First-principles data

Crystal  Space group  Case  Theory  Remark  Result
isolated neutral He–Sc atom pair  -  lowest of the calculated electronic states  scalar-relativistic r²SCAN  -  energy gap between the two lowest electronic configurations found at 2.4 Å 0.13 eV; energy gap between the two lowest electronic configurations found at 2.6 Å 0.11 eV; energy gap between the two lowest electronic configurations found at 2.8 Å 0.08 eV; energy gap between the two lowest electronic configurations found at 3 Å 0.05 eV; energy gap between the two lowest electronic configurations found at 3.25 Å 0.03 eV; energy gap between the two lowest electronic configurations found at 3.5 Å 0.02 eV
underdense amorphous InGaZnO4 of density 5.53 g/cm³  -  Zn atom (bonded to 5 O; 3.61 Å from the defect) at an O vacancy holding one H (charge +1; as H on metal; the missing O was bonded to 2 In, 1 Ga and 1 Zn; nearest metals Ga at 1.8 Å, In at 2.2 Å, In at 2.6 Å, Zn at 3.6 Å and Zn at 3.7 Å)  HSE06 on r²SCAN geometries  such values missed their lab check; a learned potential made the glass; includes a lasting rearrangement of the glass  ⁶⁷Zn NQCC (C_Q) -18.9 MHz
the reaction SiH2CH3* → SiHCH3* + H* on Si-terminated hexagonal MoSi2(10-11)  -  -  harmonic transition-state theory on RPBE//rev-vdW-DF2  -  log10 of the rate constant of the forward reaction in s⁻¹ at 200 °C 10.2; log10 of the rate constant of the forward reaction in s⁻¹ at 300 °C 10.7; log10 of the rate constant of the forward reaction in s⁻¹ at 400 °C 11.0; log10 of the reverse rate coefficient in s⁻¹ per surface site at 300 °C, for unit coverages of the reacting species 6.7
isolated neutral As–In atom pair  -  lowest-energy electronic solution found, head-on encounter, energy as E_CM  scalar-relativistic Hartree-Fock  not checked against measurements  minimum internuclear distance at a collision energy of 1000 eV 0.651 Å; minimum internuclear distance at a collision energy of 3000 eV 0.4646 Å
monoclinic HfO2  P21/c  Ag on Hf's site, net spin 0 μB at charge -1 and 1 μB at charge -2  HISS  the host also self-traps holes; such values missed their lab check  full width at half maximum of the emission band at 0 K for hole capture at charge -2 0.51 eV
amorphous TaN with one added B atom  -  geometry-optimized from the largest cavities, site average  r2SCAN  a learned potential made the glass  Bader charge of B at its equilibrium site 0.80 e; volume assigned to boron at rest by Bader partitioning of the charge density 6.5 Å3; B magnetic moment at the energy minimum 0.0 Bohr magnetons; shortest interatomic distance from B after relaxation 1.49 Å
the gas-phase dissociative ionization e⁻ + Si(iPr)3 → Si(iPr)2⁺ + iPr + 2 e⁻  -  -  ωB97M-V//ωB97X-D3(BJ)  not checked against measurements  thermochemical threshold at 0 K 9.55 eV
a-SiO2 (4.1 OH/nm²)  -  reaction O-[C5H15N2Si]* + HfCl4 → O-HfCl3* + [C5H15N2Si]Cl at a full inhibitor layer of tris(dimethylamino)(methyl)silane (bound by SiMe(NMe2)3 + H* → SiC5H15N2* + C2H7N; 1.4 per nm²), less one molecule per cell,, 1.45 nm² supercell  r²SCAN+rVV10  one patch of a glass that a learned potential made; the slab has a lower form  Bader charge of the reacting O atom at the transition state -1.61 e; Bader charge of the reacting Si atom at the transition state 3.06 e; Bader charge of the reacting Hf atom at the transition state 2.50 e; Bader charge of the reacting Cl atom at the transition state -0.71 e
isolated neutral La–Au atom pair  -  lowest-lying state found, unrestricted orbitals  scalar-relativistic r²SCAN  -  net number of unpaired electrons at 1.5 Å 2; net number of unpaired electrons at 1.6 Å 2; net number of unpaired electrons at 1.8 Å 2; net number of unpaired electrons at 2 Å 2; net number of unpaired electrons at 2.2 Å 2; net number of unpaired electrons at 2.4 Å 2
isolated neutral Kr–Ta atom pair  -  lowest-lying state found, unrestricted orbitals  scalar-relativistic MP2  unlike r2SCAN's  net number of unpaired electrons at 2.2 Å 3; net number of unpaired electrons at 2.4 Å 3
amorphous 1:1:2 indium-gallium-zinc oxide  -  O atom (bonded to 2 Ga and 1 Zn at 1.85 to 1.95 Å), no defects, quench #3  HSE06 on r²SCAN geometries  such values missed their lab check; a learned potential made the glass  ¹⁷O quadrupole coupling C_Q (eQV_zz/h) 3.57 MHz
the reaction CHNH2* → NH2* + CH* on Mo(321)  -  -  r²SCAN+rVV10//rev-vdW-DF2  not checked against measurements  ΔE of reaction with adsorbates at infinite separation -1.84 eV